DFT results

Task: estimate the DFT (PBEsol) result for HfNbMn2 [P4/mmm].
Answer: K_0 204 GPa

Q: What does DFT (PBEsol) give for MgNiO3 [Pnma]?
A: The K_0 is 195 GPa.

Task: estimate the PET-OMat-S (machine-learned potential) result for CaPd3Au2 [P6/mmm].
Answer: K_0 106 GPa

Task: estimate the DFT (PBEsol) result for SrMgAg5 [I-4m2].
Answer: K_0 72 GPa